1. gallium mononitride (GaN), Be_{Ga}-F_{i} pair, charge -1, spin 1/2, about Cs symmetry, nucleus: Ga with 4 N at 1.87 to 1.96 Å, 1.87 Å from the atom with the most spin: PBEsol on HSE06 geometries (remark: the isotropic part lacks core polarization) A_iso(⁶⁹Ga) -85.8 MHz, ⁶⁹Ga anisotropic hyperfine parameter b (A∥ = a + 2b) 1.66 MHz